DFT results

Ti5Sn4 (space group P63/mcm), neutral titanium-site vacancy (7-fold site), 36-atom supercell
functional: DFT-r2SCAN
density of states within about 0.4 eV of the Fermi energy: 0.778 states/eV per atom

Ta12GeSe23 (space group P31m)
functional: SG4
density of states within about 0.4 eV of the Fermi energy: 0.651 states/eV per atom

La6Ir2CoAu (space group R3), Rh substituting for Ir (next to 1 Au and 6 La), 1 in 6
functional: DFT-r2SCAN
density of states within about 0.4 eV of the Fermi energy: 0.787 states/eV per atom

TaNb5Co7 (space group R3m), tin substituting for niobium (site 5 of 5), 20% Sn doping
functional: r2SCAN+rVV10
remark: doubtful: the cells may be in different spin or electronic states, so their differences needn't come from the stated change
density of states within about 0.4 eV of the Fermi energy: 0.923 states/eV per atom
total spin moment m_s of the cell: 10.94 μB

PtAu15 (space group P-6m2), zinc substituting for gold (site 2 of 5), 2.22% Zn doping
functional: DFT (LDA)
density of states within about 0.4 eV of the Fermi energy: 0.295 states/eV per atom

Ca4Au5Si3 (space group Cm), germanium substituting for silicon (site 3 of 3), substituted fraction x = 1/9
functional: DFT-PBEsol
density of states within about 0.4 eV of the Fermi energy: 0.344 states/eV per atom

Ti2CAs (space group P63/mmc), aluminum substituting for arsenic, 5.56% Al doping
functional: DFT-HSE06
density of states within about 0.4 eV of the Fermi energy: 0.420 states/eV per atom

TiTaC2 (space group I41/amd), silicon substituting for carbon, substituted fraction x = 1/16
functional: r2SCAN-L
density of states within about 0.4 eV of the Fermi energy: 0.302 states/eV per atom

Rh2CoAl4 (space group P4/mmm)
functional: optB86b-vdW
density of states within about 0.4 eV of the Fermi energy: 0.467 states/eV per atom

MoIrSi (space group Pnma), neutral antisite molybdenum on the iridium sublattice, 24-atom supercell
functional: DFT-HSE06
density of states within about 0.4 eV of the Fermi energy: 0.442 states/eV per atom

CaAl3Ge (space group P1), yttrium substituting for calcium, substituted fraction x = 1/5
functional: DFT-r2SCAN
density of states within about 0.4 eV of the Fermi energy: 0.389 states/eV per atom

Sr2Pd3Ge (space group R-3m)
functional: DFT-PBEsol
density of states within about 0.4 eV of the Fermi energy: 0.429 states/eV per atom

CrNi9Cu2 (space group P4/mmm), neutral antisite chromium on the nickel sublattice (site 3 of 4), 48-atom supercell
functional: DFT-r2SCAN
density of states within about 0.4 eV of the Fermi energy: 1.090 states/eV per atom
electron spin polarization in an energy window around E_F: -26.10 %
total spin moment m_s of the cell: 28.35 μB
maximum local spin moment: 2.816 μB

Ru4Cu3O12 (space group Im-3), P substituting for O, 1 in 24
functional: r2SCAN+D3(BJ)-ATM
density of states within about 0.4 eV of the Fermi energy: 0.625 states/eV per atom

Fe3Ge (space group Pm-3m), rhenium substituting for iron, 4.17% Re doping
functional: DFT-r2SCAN
density of states within about 0.4 eV of the Fermi energy: 0.472 states/eV per atom
electron spin polarization in an energy window around E_F: -11.42 %
total spin moment m_s of the cell: 59.88 μB
maximum local spin moment: 2.800 μB

CaAuIn (space group Pnma), lead substituting for indium, 12.5% Pb doping
functional: BLYP
density of states within about 0.4 eV of the Fermi energy: 0.487 states/eV per atom